{"compound": "zinc-blende gallium arsenide", "space_group": "No. 216", "system": "V_As-Sn_Ga pair, μ_tot(q = +2) = 0 μB, μ_tot(q = +1) = 1 μB", "method": "r²SCAN", "remark": "one charge is never the lowest (negative U); the carrier changes its orbital on the way; such barriers missed their lab check, and real ones can be far lower", "Marcus electron-capture barrier, q = +2 [eV]": 0.01, "classical hole-capture energy barrier from the crossing of the configuration-coordinate curves, initial charge +1 [eV]": 0.02, "Eb (Marcus), hole capture, q = +1 [eV]": 0.00}
{"compound": "rock-salt magnesium oxide", "system": "Zn_Mg, μ_tot(q = +1) = 1 μB, μ_tot(q = 0) = 0 μB", "method": "DD-r2SCAN", "remark": "the carrier changes its orbital on the way; such barriers missed their lab check, and real ones can be far lower", "Eb (Marcus), hole capture, q = 0 [eV]": 0.01}
{"compound": "diamond (carbon)", "system": "O_C-Be_C pair, μ_tot(q = +1) = 1 μB, μ_tot(q = 0) = 0 μB", "method": "HISS", "remark": "such barriers missed their lab check, and real ones can be far lower", "Eb (Marcus), hole capture, q = 0 [eV]": 0.02}
{"compound": "HfZrO4 (HZO)", "space_group": "No. 7", "system": "Ge_Hf, μ_tot(q = +1) = 1 μB, μ_tot(q = 0) = 0 μB", "method": "r²SCAN", "remark": "from an extrapolated curve; such barriers missed their lab check, and real ones can be far lower", "Marcus electron-capture barrier, q = +1 [eV]": 2.50}
{"compound": "alpha-quartz SiO2", "space_group": "P3221", "system": "Zr on Si's site next to interstitial O, net spin 1 μB at charge -1 and 0 μB at charge -2, in a metastable form at charge -2", "method": "HSE06", "remark": "other motions may carry the capture; the carrier changes its orbital on the way; one vibration describes it poorly; such barriers missed their lab check, and real ones can be far lower", "Eb (Marcus), hole capture, q = -2 [eV]": 0.52}
{"compound": "wurtzite beryllium oxide", "system": "F_O, μ_tot(q = -1) = 0 μB, μ_tot(q = -2) = 1 μB", "method": "r²SCAN", "remark": "one charge is never the lowest (negative U); one charge would lose its carrier to a band; from an extrapolated curve; such barriers missed their lab check, and real ones can be far lower", "Marcus electron-capture barrier, q = -1 [eV]": 0.44}
{"compound": "bixbyite indium(III) oxide", "space_group": "No. 206", "system": "Au_In, In site in a shell of 6 O, mean radius 2.18 Å, charge states +1 and 0 with net moments of 1 μB and 0 μB respectively, the 0 state being metastable", "method": "DD-r2SCAN", "remark": "one charge is never the lowest (negative U); the host also self-traps holes; such barriers missed their lab check, and real ones can be far lower", "Eb (Marcus), hole capture, q = 0 [eV]": 0.13}
{"compound": "beta-gallium(III) oxide", "system": "Br_O, O sublattice position coordinated by 3 Ga atoms, mean separation 1.91 Å, total spin magnetization 1 μB (charge state +2), 0 μB (charge state +1)", "method": "HSE06", "remark": "one charge is never the lowest (negative U); the host also self-traps holes; from an extrapolated curve; such barriers missed their lab check, and real ones can be far lower", "Eb (Marcus), hole capture, q = +1 [eV]": 0.19}
{"compound": "InGaZnO4 (IGZO)", "space_group": "No. 10", "system": "Zn_Ga-Mg_Zn pair, ordered cation arrangement, net magnetization 1 μB (q = 0), 0 μB (q = -1)", "method": "r²SCAN", "remark": "from an extrapolated curve; such barriers missed their lab check, and real ones can be far lower", "Marcus electron-capture barrier, q = 0 [eV]": 0.92, "classical hole-capture energy barrier from the crossing of the configuration-coordinate curves, initial charge -1 [eV]": 0.02, "Eb (Marcus), hole capture, q = -1 [eV]": 0.03}
{"compound": "monoclinic hafnia", "system": "W_i, μ_tot(q = +2) = 0 μB, μ_tot(q = +1) = 1 μB", "method": "r²SCAN", "remark": "the carrier changes its orbital on the way; such barriers missed their lab check, and real ones can be far lower", "Marcus electron-capture barrier, q = +2 [eV]": 0.01}
{"compound": "2H-tungsten diselenide", "system": "V_Se, μ_tot(q = 0) = 0 μB, μ_tot(q = -1) = 1 μB", "method": "r²SCAN", "remark": "such barriers missed their lab check, and real ones can be far lower", "Marcus electron-capture barrier, q = 0 [eV]": 0.00, "Eb (Marcus), hole capture, q = -1 [eV]": 1.72}
{"compound": "monoclinic zirconium dioxide", "system": "Sb_Zr, μ_tot(q = +1) = 0 μB, μ_tot(q = 0) = 1 μB", "method": "r²SCAN", "remark": "one charge is never the lowest (negative U); such barriers missed their lab check, and real ones can be far lower", "Marcus electron-capture barrier, q = +1 [eV]": 0.00}
{"compound": "hexagonal lanthana", "space_group": "No. 164", "system": "Co_La, μ_tot(q = +1) = 5 μB, μ_tot(q = 0) = 4 μB", "method": "HSE06", "remark": "such barriers missed their lab check, and real ones can be far lower", "Marcus electron-capture barrier, q = +1 [eV]": 2.27}
{"compound": "4H-silicon carbide", "space_group": "No. 186", "system": "V_Si-Mg_Si pair, both defects at cubic (k) sites of the Si sublattice, net magnetic moment 0 μB at q = 0 and 1 μB at q = -1, not the lowest-energy form but a metastable one at q = -1", "method": "HISS", "remark": "the same atoms are lower as another defect; the spin is unsure; may be a broken-symmetry spin state; other motions may carry the capture; such barriers missed their lab check, and real ones can be far lower", "Marcus electron-capture barrier, q = 0 [eV]": 0.69}
{"compound": "quartz-type germania", "system": "V_Ge, N↑ − N↓ equivalent to 1 μB at q = -1 and 0 μB at q = -2, higher-lying local minimum at q = -1", "method": "HSE06", "remark": "one charge is never the lowest (negative U); the carrier changes its orbital on the way; one vibration describes it poorly; from an extrapolated curve; such barriers missed their lab check, and real ones can be far lower", "Marcus electron-capture barrier, q = -1 [eV]": 0.01, "Eb (Marcus), hole capture, q = -2 [eV]": 0.25}
{"compound": "molybdenite (molybdenum disulphide)", "space_group": "No. 194", "system": "C_S, μ_tot(q = 0) = 0 μB, μ_tot(q = -1) = 1 μB", "method": "r²SCAN", "remark": "such barriers missed their lab check, and real ones can be far lower", "Marcus electron-capture barrier, q = 0 [eV]": 0.78, "classical hole-capture energy barrier from the crossing of the configuration-coordinate curves, initial charge -1 [eV]": 0.64, "Eb (Marcus), hole capture, q = -1 [eV]": 0.25}
{"compound": "zinc-blende cadmium telluride", "space_group": "No. 216", "system": "Ru_Cd, N↑ − N↓ equivalent to 3 μB at q = +1 and 4 μB at q = 0, higher-lying local minimum at q = +1", "method": "HSE06", "remark": "a lower electronic state was found; from an extrapolated curve; such barriers missed their lab check, and real ones can be far lower", "Marcus electron-capture barrier, q = +1 [eV]": 1.17, "classical hole-capture energy barrier from the crossing of the configuration-coordinate curves, initial charge 0 [eV]": 0.01, "Eb (Marcus), hole capture, q = 0 [eV]": 0.01}
{"compound": "diamond cubic silicon", "space_group": "No. 227", "system": "C_i-Au_Si pair, μ_tot(q = 0) = 1 μB, μ_tot(q = -1) = 0 μB", "method": "HSE06", "remark": "the spin is unsure; the same atoms are lower as another defect; may be a broken-symmetry spin state; other motions may carry the capture; such barriers missed their lab check, and real ones can be far lower", "Eb (Marcus), hole capture, q = -1 [eV]": 0.65}
{"compound": "wurtzite gallium nitride", "space_group": "No. 186", "system": "H_i-S_N pair, N↑ − N↓ equivalent to 1 μB at q = +1 and 0 μB at q = 0, higher-lying local minimum at q = +1", "method": "DD-r2SCAN", "remark": "one charge is never the lowest (negative U); the pair isn't bound at some charges; such barriers missed their lab check, and real ones can be far lower", "Marcus electron-capture barrier, q = +1 [eV]": 0.38, "classical hole-capture energy barrier from the crossing of the configuration-coordinate curves, initial charge 0 [eV]": 0.25, "Eb (Marcus), hole capture, q = 0 [eV]": 0.07}
{"compound": "C-type yttria", "system": "Sb_Y, Y site in a shell of 6 O, mean radius 2.28 Å, charge states 0 and -1 with net moments of 0 μB and 1 μB respectively, the -1 state being metastable", "method": "HISS", "remark": "one charge is never the lowest (negative U); the carrier changes its orbital on the way; the host also self-traps holes; from an extrapolated curve; such barriers missed their lab check, and real ones can be far lower", "Eb (Marcus), hole capture, q = -1 [eV]": 1.45}
{"compound": "3C-gallium phosphide", "system": "Rh_Ga, μ_tot(q = +1) = 1 μB, μ_tot(q = 0) = 0 μB", "method": "HSE06", "remark": "the spin is unsure; a lower electronic state was found; other motions may carry the capture; the carrier changes its orbital on the way; such barriers missed their lab check, and real ones can be far lower", "Marcus electron-capture barrier, q = +1 [eV]": 2.06}
{"compound": "wurtzite AlN", "space_group": "P63mc", "system": "C on Al's site, net spin 0 μB at charge -1 and 1 μB at charge -2, in a metastable form at charge -1", "method": "HISS", "remark": "it has rearranged away from the named sites; one charge is never the lowest (negative U); one vibration describes it poorly; from an extrapolated curve; such barriers missed their lab check, and real ones can be far lower", "Marcus electron-capture barrier, q = -1 [eV]": 0.16}
{"compound": "zinc-blende SiGe", "space_group": "No. 216", "system": "Ag_Si, ordered-alloy cell, N↑ − N↓ equivalent to 1 μB with defect charge 0 and 2 μB with defect charge -1", "method": "HISS", "remark": "the spin is unsure; other motions may carry the capture; such barriers missed their lab check, and real ones can be far lower", "Marcus electron-capture barrier, q = 0 [eV]": 0.80}
{"compound": "anatase (titanium dioxide)", "system": "V_Ti, N↑ − N↓ equivalent to 0 μB at q = -2 and 1 μB at q = -3, higher-lying local minimum at q = -2", "method": "HISS", "remark": "one charge is never the lowest (negative U); a lower electronic state was found; one vibration describes it poorly; the carrier changes its orbital on the way; from an extrapolated curve; such barriers missed their lab check, and real ones can be far lower", "Marcus electron-capture barrier, q = -2 [eV]": 0.16}
{"compound": "Si2N2O (disilicon dinitride oxide)", "space_group": "No. 36", "system": "B_Si, μ_tot(q = +1) = 2 μB, μ_tot(q = 0) = 1 μB", "method": "HSE06", "remark": "the carrier changes its orbital on the way; from an extrapolated curve; such barriers missed their lab check, and real ones can be far lower", "Eb (Marcus), hole capture, q = 0 [eV]": 0.10}